Simulation summary

AlGeTe3 in P-31m, no. 162
functional: DD-r2SCANH with spin-orbit coupling
minimum direct energy gap less the fundamental gap with the dielectric-dependent hybrid DD-r²SCANH: 0.09 eV

TaNi6In in P4/mmm
functional: r²SCAN
calculated density: 10.97 g/cm³
decomposition energy ΔEd (compound minus competing phases): -13 meV atom⁻¹
cohesive energy: 5.02 eV atom⁻¹
DOS(EF): 0.13 per eV per atom

ordered CuAlTe1.5S0.5 in C2, no. 5
functional: r²SCAN
κL along a at 300 K (BTE, r2SCAN): 7.50 W m⁻¹ K⁻¹
lattice thermal conductivity along the b axis at 300 K (BTE, r2SCAN): 6.26 W m⁻¹ K⁻¹
c-axis κ_lat at 300 K from first-principles Boltzmann transport (r²SCAN): 6.98 W m⁻¹ K⁻¹
r2SCAN BTE mean free path Λ50 at 50% thermal conductivity accumulation at 300 K: 166.8 nm
κL (avg., isotopically pure, 300 K, r2SCAN-BTE): 7.05 W m⁻¹ K⁻¹
fractional four-phonon contribution to the inverse lifetime of heat-carrying phonons at 300 K from Boltzmann transport theory at the r2SCAN level: 12.2 %

In2Mg2Se5 in P-3m1, no. 164
functional: r2SCAN+rVV10
magnetization M: 0.00 Bohr magnetons per atom